{"compound": "rock-salt InN", "space_group": "Fm-3m", "system": "F substituting for N, 25% F", "method": "DFT-PBEsol", "DOS within ~0.4 eV of E_F [states/eV per atom]": 0.214}
{"compound": "Pt2S2SeTe", "space_group": "Cm", "method": "r2SCAN+rVV10", "remark": "doubtful: the average over energy may be far from the value at the Fermi level itself, and can even change the other way", "DOS within ~0.4 eV of E_F [states/eV per atom]": 0.179}
{"compound": "RuRh7Pt4", "space_group": "P-3m1", "system": "Al substitutional on Pt (site 1 of 2), dopant: Al, 6.25%", "method": "DFT (r2SCAN)", "DOS within ~0.4 eV of E_F [states/eV per atom]": 1.306}
{"compound": "CaLa2CoBi", "space_group": "P2/m", "system": "Ba substitutional on La, 1 out of 12", "method": "r2SCAN+SOC", "DOS within ~0.4 eV of E_F [states/eV per atom]": 0.535}
{"compound": "Heusler ScPd2In", "space_group": "Fm-3m", "system": "Au substituting for Pd, 1 in 16", "method": "optB88-vdW", "DOS within ~0.4 eV of E_F [states/eV per atom]": 0.533}
{"compound": "Sr3Mg9Zn2", "space_group": "Immm", "system": "neutral Sr vacancy (17-fold site), 42-atom supercell", "method": "DFT-PBEsol", "DOS within ~0.4 eV of E_F [states/eV per atom]": 0.569}
{"compound": "Pt5Cu", "space_group": "Pm", "method": "DFT (r2SCAN)", "DOS within ~0.4 eV of E_F [states/eV per atom]": 1.314}
{"compound": "BaPdN", "space_group": "P42/mmc", "method": "r2SCAN-L", "DOS within ~0.4 eV of E_F [states/eV per atom]": 0.448}